Simulation summary

the gas-phase dissociative ionization e⁻ + isoprene → CH3C(CH2)CHCH⁺ (rearranged) + H + 2 e⁻ (parent molecule: 2-methyl-1,3-butadiene) was studied in r2SCAN-D4//ωB97X-D3(BJ), where its reaction threshold energy from thermochemistry at 0 K equals 11.41 eV.
Within ωB97M-V//ωB97X-D3(BJ), the gas-phase dissociative electron attachment e⁻ + RuCl(NH2) → Ru(NH2) + Cl⁻ (remark: not checked against measurements) is found to have a reaction threshold energy from thermochemistry at 0 K of 0.45 eV.
the gas-phase dissociative ionization e⁻ + ZnCl2(thf) → ZnCl(thf) + Cl⁺ + 2 e⁻ (thf: tetrahydrofuran) was studied in B2GP-PLYP-D3(BJ)//ωB97X-D3(BJ) (remark: not checked against measurements), where its reaction threshold energy from thermochemistry at 0 K equals 17.49 eV.
Within B2GP-PLYP-D3(BJ)//ωB97X-D3(BJ), the dissociative attachment of a free electron to HfHCl3 (gas phase, products HfCl3⁻ and H) (remark: not checked against measurements) is found to have a reaction threshold energy from thermochemistry at 0 K of 1.86 eV.
Within ωB97M-V//ωB97X-D3(BJ), the gas-phase dissociative ionization e⁻ + MoCpH → MoH + Cp⁺ + 2 e⁻ (remark: not checked against measurements; a ground state's spin is unsure) is found to have a reaction threshold energy from thermochemistry at 0 K of 11.45 eV.
the dissociative attachment of a free electron to MoOF4 (gas phase, products MoOF3⁻ and F) was studied in PBE0-D3(BJ)//ωB97X-D3(BJ) (remark: not checked against measurements), where its reaction threshold energy from thermochemistry at 0 K equals 2.02 eV.
the gas-phase dissociative ionization e⁻ + Zr(vinyl)(OMe)3 → Zr(vinyl)(OMe)2⁺ + OCH3 + 2 e⁻ was studied in B2GP-PLYP-D3(BJ)//ωB97X-D3(BJ) (remark: not checked against measurements), where its reaction threshold energy from thermochemistry at 0 K equals 10.70 eV.
the gas-phase reaction e + Si2Br6 → SiBr3SiBr2 + Br⁺ + 2e (parent molecule: hexabromodisilane) was studied in B2GP-PLYP-D3(BJ)//ωB97X-D3(BJ) (remark: not checked against measurements), where its reaction threshold energy from thermochemistry at 0 K equals 15.41 eV.
Within r2SCAN-D4//ωB97X-D3(BJ), the gas-phase dissociative ionization e⁻ + B(CH2SiMe3)Cl2 → BCl2⁺ + CH2SiMe3 + 2 e⁻ (remark: not checked against measurements) is found to have a reaction threshold energy from thermochemistry at 0 K of 11.78 eV.
Within B2GP-PLYP-D3(BJ)//ωB97X-D3(BJ), H-atom loss on electron ionization of gaseous AlH(OH) (products: Al(OH)⁺ + H + 2 e⁻) (remark: not checked against measurements) is found to have a reaction threshold energy from thermochemistry at 0 K of 10.31 eV.
the gas-phase electron-impact dissociative ionization TiH + e⁻ → H⁺ + Ti + 2e⁻ was studied in PBE0-D3(BJ)//ωB97X-D3(BJ) (remark: not checked against measurements; a ground state's spin is unsure), where its reaction threshold energy from thermochemistry at 0 K equals 16.19 eV.
Within r2SCAN-D4//ωB97X-D3(BJ), the gas-phase ion-pair formation e⁻ + SnMe3(vinyl) → SnMe3⁺ + C2H3⁻ + e⁻ (remark: not checked against measurements) is found to have a reaction threshold energy from thermochemistry at 0 K of 8.95 eV.
the electron-induced dipolar dissociation of gaseous ClO3 into O⁻ and ClO2⁺ was studied in r2SCAN-D4//ωB97X-D3(BJ) (remark: not checked against measurements), where its reaction threshold energy from thermochemistry at 0 K equals 10.96 eV.
Within PBE0-D3(BJ)//ωB97X-D3(BJ), the gas-phase dissociative ionization e⁻ + AlMe2(OPh) → AlMe(OPh) + CH3⁺ + 2 e⁻ (remark: not checked against measurements) is found to have a reaction threshold energy from thermochemistry at 0 K of 13.40 eV.
the gas-phase dissociative electron attachment e⁻ + AlH2(SiMe3) → AlH(SiMe3) + H⁻ was studied in CCSD(T)//ωB97X-D3(BJ) (remark: not checked against measurements), where its reaction threshold energy from thermochemistry at 0 K equals 2.76 eV.
the dissociative attachment of a free electron to IrO2I (gas phase, products IrO2⁻ and I) was studied in B2GP-PLYP-D3(BJ)//ωB97X-D3(BJ) (remark: not checked against measurements), where its reaction threshold energy from thermochemistry at 0 K equals -0.68 eV.